DFT results

| crystal | system | functional | remark | result |
|---|---|---|---|---|
| an extra Cl atom in amorphous Ta50N32O18 | mean over cells | r²SCAN | not checked against measurements; a cell of the glass isn't fully settled; the settled glass's own saddles weren't calculated, which makes the barrier unsure; an unconverged hop may be higher; leaves out a cell with no converged saddle; a learned potential made the glass | zero-point vibrational energy correction to the activation energy of permeation, with respect to Cl$_2$ gas 0.03 eV |
| additional S atom in a-Ta$_4$N$_5$ | averaged over cells | r²SCAN | not checked against measurements; leaves out a cell with no converged saddle; a learned potential made the glass | zero-point correction to the activation energy of permeation (from triplet S2 gas) 0.03 eV |
| additional Ar atom in a-Ti$_{35}$Si$_{22}$N$_{43}$ | averaged over cells | r²SCAN | not checked against measurements; leaves out a cell with no converged saddle; a learned potential made the glass | zero-point correction to the activation energy of permeation (from Ar gas) 0.04 eV |